Compound; Symmetry; System; Theory; Result
LiZn₂AlO₄; I4̄2m, #121; -; G0W0+BSE; refractive index at 589 nm with excitons 1.784
NaIn₂GaI₄; P2/m, #10; +1.5% [001] uniaxial strain, lateral dimensions fixed; DFT-PBEsol; lowest optical phonon at the zone centre (negative if imaginary) 23.20 cm⁻¹